Computed values

Formula  Symmetry  System  Method  Remark  Conduction band minimum below the vacuum level [eV]
Al2 In2 N1 P3  P3m1  (11-20)-oriented surface, d<sub>slab</sub> = 9.6 Å  LDA  -  4.71
Se8 Si1 Ta4  F-43m  (0 0 1)-oriented surface, d<sub>slab</sub> = 10.3 Å  MVS  -  4.12
Ba2 Cd1 O2 S2 Zn1  P3m1  (11-20)-oriented surface, d<sub>slab</sub> = 8.2 Å  PBEsol  -  2.18
Ag2TlAsS4  I222  (100) surface, 10.0 Å film  v2-sregTM  doubtful: the cells may differ in a second way, such as a distortion that only some of them made, so their differences needn't come from the stated change  4.14
barium calcium bromide (BaCa<sub>2</sub>Br<sub>6</sub>)  P-31m  (11-20)-oriented surface, d<sub>slab</sub> = 11.0 Å  r²SCAN  -  2.19
B1 Br1 Cl4 Sc4  C2/m  (0 1 0)-oriented surface, d<sub>slab</sub> = 7.1 Å  HSEsol  doubtful  2.39
Cd5 S2 Se3  Imm2  (1 0 0)-oriented surface, d<sub>slab</sub> = 8.5 Å  HSEsol  -  4.13
strontium ruthenium nickel oxide (SrRuNiO<sub>6</sub>)  P312  (11-20)-oriented surface, d<sub>slab</sub> = 5.0 Å  r²SCAN  -  5.73